Calculated properties

LiOH [P1], species: H2O, start: crystal | r2SCAN+rVV10 | total releasable H2O content by weight: 37.6 %